{"formula": "single Co atom adsorbed at the B step edge (triangular microfacet) of Rh(111)", "xc": "DFT-PBEsol", "nearest-neighbour distance to Rh at the foot of the step [Å]": 2.40, "Bader net atomic charge at the bottom of the step [e]": 0.31, "Hirshfeld local magnetic moment magnitude at the bottom of the step [μB]": 2.07}
{"formula": "the gas-phase dissociative electron attachment e⁻ + HfCp2 → HfCp⁻ + Cp", "xc": "ωB97M-V//ωB97X-D3(BJ)", "remark": "not checked against measurements; a ground state's spin is unsure", "thermochemical threshold at 0 K [eV]": 4.28}
{"formula": "P-4m2 phase of Si3Ge with carbon substituted for 6.25% of its germanium atoms (7.5×10²⁰ dopants per cm³)", "case": "ordered alloy, neutral dopants in a periodic supercell, undoped r2SCAN lattice parameters, without SOC", "xc": "LAK on r2SCAN geometries", "remark": "not checked against measurements", "change in VBM energy due to doping, with the host atom cores as reference [eV]": -0.019, "VBM spectral weight [%]": 95, "carbon character of the valence band edge [%]": 1.4, "doping-induced conduction band edge shift (aligned at the host cores) [eV]": 0.007, "spectral weight retained by the conduction band edge [%]": 94, "CBM weight on C [%]": 1.5}
{"formula": "amorphous HfO2 with 6.7 OH per 100 Å² of surface", "case": "reaction [C6H5S]* + Hf(NMe2)4 → NMe2* + [C6H5S]Hf(NMe2)3 (Hf(NMe2)4 = tetrakis(dimethylamido)hafnium) at a full inhibitor layer of benzenethiol (bound by PhSH + OH* → C6H5S* + H2O; 4.2 per nm²), 1.19 nm² slab cell, gas phase at 10 Pa", "xc": "transition-state theory on rev-vdW-DF2//r2SCAN+rVV10", "remark": "not checked against measurements; from a constrained structure, not a true saddle; one patch of a glass that a learned potential made; with estimated vibrations", "log10 k_fwd (k_fwd in s⁻¹, adsorbed reactant) at 250 °C": -17.4}
{"formula": "MoP2", "sg": "Cmc2_1, #36", "xc": "rev-vdW-DF2", "remark": "not checked against measurements", "formation enthalpy at 298 K including harmonic vibrational contributions, with solid Mo and black phosphorus as reference states [eV atom⁻¹]": -0.553}
{"formula": "tetragonal (P42/nmc) ZrO2:Al,F with Al at a cation-site fraction of 6.25% and F at an anion-site fraction of 3.12%", "case": "fully relaxed Zr30Al2O62F2 supercell, one special quasi-random structure", "xc": "DFT-r2SCAN", "remark": "not checked against measurements", "shortest pseudocubic lattice parameter [Å]": 5.077, "intermediate pseudo-cubic cell parameter [Å]": 5.083, "max(apc, bpc, cpc) [Å]": 5.233}
{"formula": "the reaction Al(CH3CH(CH2)CH3)2* + TiCl4* → Al(CH3CH(CH2)CH3)2Cl* + TiCl3* on Al-terminated Al3Ti(110)", "xc": "harmonic transition-state theory on RPBE//rev-vdW-DF2", "remark": "further bonds break past the saddle", "log10 of the site-normalized forward rate constant in s⁻¹ at unit coverages, 200 °C": 3.4, "log10 of the site-normalized forward rate constant in s⁻¹ at unit coverages, 300 °C": 5.0, "log10 of the site-normalized forward rate constant in s⁻¹ at unit coverages, 400 °C": 6.1, "log10 of the reverse rate constant in s⁻¹ at 300 °C, per site at unit coverages": 8.5}
{"formula": "InGaZnO4 (amorphous)", "case": "O atom (neighbours Ga at 1.85 Å (which has 5 O), In at 2.18 Å (6 O), In at 2.27 Å (6 O), In at 2.45 Å (4 O); 2.81 Å from the defect) at interstitial H (charge -1; as H on metal; nearest metals In at 1.8 Å, Zn at 2.0 Å, Ga at 2.9 Å, Ga at 3.0 Å and Ga at 3.2 Å)", "xc": "LAK ΔSCF on r2SCAN geometries", "remark": "not checked against measurements; a learned potential made the glass; usually not the lowest form at this charge; includes a lasting rearrangement of the glass; without the cell's charged background, about 0.2 eV higher per unit of positive charge", "O 1s core-level binding energy shift relative to the O average in the defect-free film [eV]": -0.03}